Calculated properties

Task: estimate the r²SCAN result for Mg2HfCo9 in R-3m.
Answer: Hf 5d partial density of states at the Fermi level per eV per Hf atom 0.84 and Co 3d partial density of states at the Fermi level per eV per Co atom 0.92

Task: estimate the r²SCAN result for Sr4CaAl9 in R-3m.
Answer: Sr 4d partial density of states at the Fermi level per eV per Sr atom 0.47, Ca 3d partial density of states at the Fermi level per eV per Ca atom 0.31 and Al 3p partial density of states at the Fermi level per eV per Al atom 0.35

Q: What does r²SCAN give for Ba2Au3Sn4Sb in P-4m2?
A: The Ba 5d partial density of states at the Fermi level per eV per Ba atom is 0.28, the Au 5d partial density of states at the Fermi level per eV per Au atom is 0.082, the Sn 5s partial density of states at the Fermi level per eV per Sn atom is 0.052, the Sn 5p partial density of states at the Fermi level per eV per Sn atom is 0.40, the Sb 5s partial density of states at the Fermi level per eV per Sb atom is 0.060 and the Sb 5p partial density of states at the Fermi level per eV per Sb atom is 0.28.

Task: estimate the r²SCAN result for SrHg2 in P6/mmm.
Answer: Sr 4d partial density of states at the Fermi level per eV per Sr atom 0.74 and Hg 5d partial density of states at the Fermi level per eV per Hg atom 0.009